With DFT (r2SCAN), we obtain for Va_O^0 (site 3 of 4) in Mg2V2O7 (space group No. 15) (44-atom supercell) (remark: doubtful: the result may have an error that comes from the set-up or the analysis) a largest single-site spin moment (m_max) of 1.067 μ_B.
With SevenNet-l3i5 (machine-learned potential), we obtain for a UOS(1 0 0) slab (space group No. 129) (thickness t = 7.5 Å) a specific surface energy of 0.69 J m-2.
With SevenNet-0+D3(BJ) (machine-learned potential), we obtain for a two-dimensional crystal of SiSbSe3 (space group No. 148) (1-layer slab) a cleavage energy of 0.35 J m-2.
With PET-OMAD-S (machine-learned potential), we obtain for Y2Se2Te (space group No. 71) a Hill-averaged shear modulus GH of 23.34 GPa, an E_VRH of 58.77 GPa, a Poisson's ratio νH in the Hill approximation of 0.259, a longitudinal wave speed cL in a polycrystal of 3.784 km s⁻¹, an aggregate shear-wave velocity VS of 2.158 km s⁻¹ and a θD from elastic constants of 228.0 K.
With HSE06+D3, we obtain for FeC6Sn2N6 (space group No. 147) a calculated energy band gap of 4.90 eV.
With SOGGA, we obtain for v_Se^0 (site 2 of 3) in ordered ZnS0.5Se0.375Te0.125 (space group No. 156) (supercell size: 48 atoms, reference: pure elements) (remark: doubtful: it includes the strain energy of another functional's geometry) an energy of formation of 3.81 eV.
With DFT (r2SCAN), we obtain for a NiAuSnBi(11-20) slab (space group No. 156) (thickness t = 6.3 Å) a specific surface energy of 0.79 J m-2.
Calculations on Zn_Cu in CaY2Cu (space group No. 123) (1 of 8 replaced) with DFT (LDA) (remark: doubtful: it includes the strain energy of another functional's geometry) yield a ΔE_sub of -0.26 eV.
With DFT (LDA), we obtain for In_Y^0 in YCoIn5 (space group No. 123) (supercell size: 28 atoms, reference: pure elements) (remark: doubtful: it includes the strain energy of another functional's geometry) an energy of formation of 3.16 eV.
With hybrid DFT (HSE06), we obtain for C substituting for N in MgSc2InN (space group P4/mmm) (1 in 8) a ΔE_sub of 2.44 eV.
Calculations on Ba_i^0 in Ba2Sr6Au (space group No. 225) (supercell size: 36 atoms, reference: pure elements) with mBEEF (remark: doubtful: it includes the strain energy of another functional's geometry) yield an energy of formation of 1.92 eV.
With WC, we obtain for InGa4Al3N8 (space group P3m1) a calculated largest spacing between adjacent energy levels near the Fermi level of 1.093 eV and a calculated ε(lowest unoccupied) − ε(highest occupied) of 1.093 eV.
Calculations on a La3RhSe2(1 1 0) slab (space group No. 139) (thickness t = 12.1 Å) with hybrid DFT (HSE06) yield a calculated energy band gap of 0.00 eV.
Calculations on Ti5WMn4 (space group No. 123) with DFT (r2SCAN) (remark: doubtful: the cells may be in different spin or electronic states, so their differences needn't come from the stated change) yield a DOS within ~0.4 eV of EF of 1.173 states/eV per atom.
With PBEsol+D3(BJ), we obtain for the (100) surface of CaHOF (space group Pmn21) (10.6 Å film) a VBM depth below vacuum of 5.84 eV.
With r²SCAN+D3(BJ), we obtain for ordered HfS1.5Se0.5 (space group No. 11) an a-axis length of 6.334 angstrom, a b-axis lattice constant of 3.661 angstrom and a lattice parameter c of 11.98 angstrom.
Calculations on Li_Si in TaSi2 (space group No. 153) (1 of 18 replaced) with DFT-PBEsol yield a DOS within ~0.4 eV of EF of 0.275 states/eV per atom.
With DFT (r2SCAN), we obtain for the (110) surface of ZrNi2Sn (space group Fm-3m) (6.6 Å film) a work function of 4.09 eV.
With r²SCAN+rVV10, we obtain for CrPS3Te (space group No. 12) a calculated energy band gap of 0.76 eV.
With HSE06+D3(BJ), we obtain for ZrWMo2S8 (space group P-6m2) (remark: doubtful: the cell's symmetry or starting geometry may have kept it from a lower structure) a DOS within ~0.4 eV of EF of 0.110 states/eV per atom.
With MS0, we obtain for a K2Ag2GeSe4(0 1 0) slab (space group No. 70) (thickness t = 10.2 Å) a CBM depth below vacuum of 3.45 eV.
Calculations on Pt_Pd (5-fold site) in MgPd4Sn2 (space group No. 166) (1 of 16 replaced) with DFT (r2SCAN) yield a DOS within ~0.4 eV of EF of 0.441 states/eV per atom.
Calculations on an ordered ScAs0.5Sb0.5(1 1 0) slab (space group No. 123) (thickness t = 14.0 Å) with DFT (r2SCAN) yield a specific surface energy of 0.57 J m-2.
With DFT (r2SCAN), we obtain for a MnFe2Co(1 1 0) slab (space group No. 25) (thickness t = 7.9 Å) an average nearest-neighbor distance ⟨dNN⟩ of 2.404 angstrom, a slab thickness between the outermost nuclei of 6.988 angstrom and a minimum nearest-neighbour distance of 2.357 angstrom.